Formula & Space group & System & Functional & Result \\
\hline
lead zirconium titanium oxide Pb₂ZrTiO₆ & Pmm2, orthorhombic & - & HSE & calculated smallest direct gap 3.620 eV \\
C1 Ge2 Si3 & Imm2, orthorhombic & uniaxial [010] strain of -2% & GGA-PBE & density of states within about 0.2 eV of the Fermi level 0.081 states/eV per atom; energy relative to the unstrained cell 4.503 meV/atom; uniaxial stress, positive in tension -4.077 GPa \\
Mo3 S5 Se3 W1 & Pm, monoclinic & +2.25% shear deformation between [010] and [001] & PBE0@PBE & calculated smallest direct gap 2.332 eV \\
potassium lutetium sulfide KLuS₂ & R3̄m, rhombohedral & - & PBE0@PBE & calculated smallest direct gap 4.974 eV \\